Computed values

RPBE ΔSCF on r2SCAN+rVV10 geometries gives a surface W atom (bonded to 10 W, and to 2 C of the adsorbate; 0.1 Å below the adsorbate-free surface's top heavy atom) beside intact adsorbed Mo(CO)6 on clean W(110) (coverage 0.88 per nm²) (remark: its lab check passed, but had no case like this; at best metastable, as a reacted form is lower) a core-level W 4f7/2 binding energy (from the Fermi level, calibrated to one measured line) of 30.98 eV and a core-level W 4f7/2 binding-energy shift (relative to the substrate's own line) of -0.41 eV.